First-principles data

rev-vdW-DF2 gives an ordered monolayer of the thiol C7H8S (R-SH → RS* + H*, R = benzyl, H* on a surface anion) on bare (111)-oriented Cu₂O surface (4.84 × 10¹⁴ molecules/cm², 3 per cell) (remark: not checked against measurements; a non-stoichiometric surface may be more stable; the molecules pull a cation off the surface, and may etch it) a ΔE_rxn per molecule (vs uncoated surface + gas, negative if favourable) of -2.00 eV and a reaction energy per unit area relative to the uncoated surface and gas-phase molecules (negative = favorable) of -9.7 eV/nm².
rev-vdW-DF2 gives an ordered monolayer of the phosphonic acid C8H19O3P (R-PO(OH)2 → RPO3H* + H*, R = octyl, H* on a surface anion) on bare rutile TiO2(110) (2.61 molecules per nm², 1 per cell) (remark: not checked against measurements; sensitive to the slab's thickness) a ΔE_rxn per molecule (vs uncoated surface + gas, negative if favourable) of -3.14 eV and a reaction energy per unit area relative to the uncoated surface and gas-phase molecules (negative = favorable) of -8.2 eV/nm².
BEEF-vdW on rev-vdW-DF2 geometries predicts that an ordered monolayer of the silanetriol C11H24O3Si (O-H* + R-Si(OH)3 → O-Si(OH)2R* + H2O, R = undec-10-enyl) on α-quartz SiO2(0001) with 9.7 geminal silanols per nm² (4.87 molecules per nm², 1 per cell) (remark: not checked against measurements; the silanes aren't cross-linked; includes a rearrangement of the surface) has a ΔE_rxn per molecule (vs uncoated surface + gas, negative if favourable) of -0.66 eV.
rev-vdW-DF2 gives an ordered monolayer of the alcohol C8H18O (R-OH → RO* + H*, R = octyl, H* on a surface anion) on unmodified WO₃(001) in the monoclinic phase (1.84 × 10¹⁴ molecules/cm², 1 per cell) (remark: not checked against measurements; protons moved, so the layer isn't quite the equation's product) a ΔE_rxn per molecule (vs uncoated surface + gas, negative if favourable) of -1.77 eV and a reaction energy per unit area relative to the uncoated surface and gas-phase molecules (negative = favorable) of -3.3 eV/nm².
rev-vdW-DF2 predicts that an ordered monolayer of the amine C8H19N (R-NH2 → RNH2*, R = octyl) on clean W(110) (4.04 × 10¹⁴ molecules/cm², 2 per cell) (remark: not checked against measurements) has a ΔE_rxn per molecule (vs uncoated surface + gas, negative if favourable) of -1.73 eV, a reaction energy per unit area relative to the uncoated surface and gas-phase molecules (negative = favorable) of -7.0 eV/nm² and a work function of the surface without the monolayer of 5.07 eV.
optB88-vdW on rev-vdW-DF2 geometries predicts that an ordered monolayer of the thiol C10H5F17S (R-SH → RS* + H*, R = 1H,1H,2H,2H-perfluorodecyl, H* on a surface anion) on unmodified HfO₂(1̄11) in the monoclinic phase (3.44 × 10¹⁴ molecules/cm², 3 per cell) (remark: not checked against measurements; protons moved, so the layer isn't quite the equation's product) has a ΔE_rxn per molecule (vs uncoated surface + gas, negative if favourable) of -2.46 eV.
BEEF-vdW on rev-vdW-DF2 geometries gives an ordered monolayer of the amine C6H7N (R-NH2 → RNH2*, R = phenyl) on bare TiN(100) (4.48 molecules per nm², 2 per cell) (remark: not checked against measurements) a ΔE_rxn per molecule (vs uncoated surface + gas, negative if favourable) of -0.62 eV and a work function of the surface without the monolayer of 3.14 eV.
r2SCAN+rVV10 on rev-vdW-DF2 geometries predicts that an ordered monolayer of the thiol C6H6S (R-SH → RS* + ½ H2, R = phenyl) on clean Ag(111) (3.47 × 10¹⁴ molecules/cm², 1 per cell) (remark: not checked against measurements; without the metal adatoms that real thiolates bind) has a ΔE_rxn per molecule (vs uncoated surface + gas, negative if favourable) of -1.19 eV.